At the HSE03 level, a (100) slab of CoCuAl (No. 11) (11.5 Å thick) shows a density of states within about 0.2 eV of the Fermi energy of 0.316 states/eV per atom, a spin polarization near E_F of -18.74 % and a largest local magnetic moment (spin contribution) of 1.945 μB.

According to vdW-DF, the In_Ti defect in TiAl2 (No. 65) (1 in every 12 substituted) (remark: doubtful: it includes the strain energy of another functional's geometry) has a ΔE_sub of 2.79 eV.

At the r2SCAN level, the Nb_Ti defect (site 2 of 2) in Ti3MoCo2Si3 (No. 38) (1 in every 12 substituted) shows a lattice parameter a of 3.464 Å, a lattice parameter b of 10.74 Å, a c lattice constant of 6.546 Å, an avg. dopant–NN distance (11 neighbors) of 2.744 Å and a relative change in volume per atom of 0.339 %.

At the HSE06 level, Co4P4TeSe3 (Pc) shows a crystallographic density D_x of 6.623 g/cm³, an average nearest-neighbour interatomic distance of 2.259 Å, a lattice parameter a of 5.627 Å, a lattice parameter b of 5.714 Å, a c lattice constant of 11.29 Å and an angle between the a and c axes of the conventional cell of 90.33 degrees.

According to MGGAC, the Ca_Pd defect in PdAl2 (No. 225) (with 12.5% calcium) has a density of states within about 0.4 eV of the Fermi energy of 0.309 states/eV per atom.

At the BEEF-vdW level, the neutral V_Ge defect (site 2 of 11) in Sn2Ge11Si3 (No. 6) (relative to the pure elements, supercell of 32 atoms) (remark: doubtful: it includes the strain energy of another functional's geometry) shows a ΔE_f of 1.03 eV.

At the r2SCAN level, a (010) slab of NaPSe3 (No. 12) (7.7 Å thick) shows an electron affinity of 3.29 eV.

At the HSEsol level, a (110) slab of PdAsO4 (No. 109) (4.6 Å thick) shows a density of states within about 0.2 eV of the Fermi energy of 0.339 states/eV per atom.

At the LDA level, a (001) slab of Ni2B (No. 62) (9.3 Å thick) shows a density of states within about 0.2 eV of the Fermi energy of 0.559 states/eV per atom.

According to SevenNet-0 (machine-learned potential), a (010) slab of AgCd2GaSe4 (No. 8) (8.4 Å thick) has a γ_surf of 0.18 J m⁻².

At the HSE06 level, the Zn_Ni defect in Ni3CuS8 (No. 148) (1 in every 6 substituted) (remark: doubtful: it includes the strain energy of another functional's geometry) shows a ΔE_sub of -6.23 eV.

According to r2SCAN+rVV10, Cl substituting for S (site 2 of 3) in Pb7S3Se4 (Cm) (1 in 9) has a calculated widest band gap in the vicinity of the Fermi level of 0.532 eV and a calculated energy of the lowest unoccupied state relative to the highest occupied state of 0.000 eV.

According to HSEsol, the neutral V_N defect in CoCN2 (No. 194) (supercell of 32 atoms) has a M_tot per cell of 11.08 μB and a largest local magnetic moment (spin contribution) of 2.168 μB.

At the PBEsol level, HfTiPd4Al2 (No. 187) shows a density of states within about 0.4 eV of the Fermi energy of 0.605 states/eV per atom.

According to r2SCAN, a (100) slab of Ta2Ru5As (No. 55) (5.4 Å thick) has a density of states within about 0.2 eV of the Fermi energy of 0.885 states/eV per atom.

According to HSE06, the neutral V_Li defect in LiRuBi2O6 (No. 14) (supercell of 40 atoms) (remark: not the ground state) has a calculated widest band gap in the vicinity of the Fermi level of 0.619 eV, a calculated energy of the lowest unoccupied state relative to the highest occupied state of 0.000 eV, a M_tot per cell of 11 μB and a largest local magnetic moment (spin contribution) of 2.037 μB.

According to r2SCAN+D3(BJ), Pd3In7 (No. 229) has a density of states within about 0.4 eV of the Fermi energy of 0.217 states/eV per atom.

According to LDA, Ag3Sc2AlO6 (No. 12) has a ΔE_mix vs. R-3m AgAlO2 and R-3m AgScO2 of 25.55 meV/atom.

At the PBEsol level, the P_O defect (next to 2 Hf and 1 Nb) in HfNbO4 (No. 113) (1 in every 16 substituted) shows a ΔE_sub of 6.24 eV.

At the HISS level, a (010) film of Mg2BN2Br (about 10 Å thick, with Al for the outermost B) shows an electron affinity of 2.65 eV.

According to HISS, the (001) surface of Sr2AgGe2 (C2/m) (9.8 Å film) has a density of states within about 0.2 eV of the Fermi energy of 0.523 states/eV per atom.

At the r2SCAN level, the Bi_Te defect in a sheet of WTe2 (1 in every 24 substituted) (remark: doubtful) shows a ΔE_sub of 1.66 eV.

At the r2SCAN+D3(BJ)-ATM level, the Sn_Sb defect in chalcopyrite ZnGeSb2 (1 in every 16 substituted) shows a calculated energy of the lowest unoccupied state relative to the highest occupied state of 0.000 eV.

According to PBEsol, a (010) slab of CaBiS2Br (No. 12) (4.0 Å thick) has an electron affinity of 3.74 eV.

At the PBEsol level, a (10-10) slab of Ti6CoS2 (No. 189) (11.6 Å thick) shows a magnetization M of 0.10 μB per atom.

According to HSE06, a (001) slab of Ti2Sn (No. 139) (4.5 Å thick) has a density of states within about 0.2 eV of the Fermi energy of 1.009 states/eV per atom.

According to HSE06, NbPd (C2/m) has a calculated bandgap energy of 0.00 eV.

According to LDA, a (101) slab of Zr2Ge (~10 Å thick) has a work function Φ of 3.69 eV.

At the PET-OMat-S (machine-learned potential) level, Cd2Ge2PBiAs2 (No. 5) shows an incompressibility of 47 GPa.

At the r2SCAN level, the neutral Rh_In defect in Sc3RhIn3Sn2 (No. 157) (supercell of 27 atoms) shows a mean radial displacement of the defect's first coordination shell (positive outward) of -0.093 Å and a max. displacement of host atoms of 0.217 Å.

According to HSE06, Fe5Co3Pt2 (No. 123) has a magnetization M of 2.23 μB per atom.

According to r2SCAN+rVV10, an ultrathin sheet of OsTlOCl4 (No. 12) (layer count 1) (remark: doubtful) has a work function Φ of 6.64 eV.